{"compound": "K3NdO7Si2", "space_group": "P6_3/mcm", "method": "r²SCAN", "minimum Si–O interatomic distance [Å]": 1.62, "minimum Nd–O interatomic distance [Å]": 2.34, "minimum K–O interatomic distance [Å]": 2.77}
{"compound": "Au12Cu3V", "space_group": "P4/mmm", "method": "r²SCAN", "minimum Cu–Au interatomic distance [Å]": 2.82, "nearest-neighbour Au–Au distance [Å]": 2.83, "minimum V–Au interatomic distance [Å]": 2.86}
{"compound": "B2Cs3O6Y", "space_group": "P-3m1", "method": "r²SCAN", "minimum B–O interatomic distance [Å]": 1.39, "minimum Y–O interatomic distance [Å]": 2.30, "minimum Cs–O interatomic distance [Å]": 2.95}
{"compound": "Ba2BiRh4Sn3", "space_group": "P-4m2", "method": "r²SCAN", "minimum Rh–Sn interatomic distance [Å]": 2.68, "minimum Rh–Bi interatomic distance [Å]": 2.74, "minimum Ba–Rh interatomic distance [Å]": 3.50}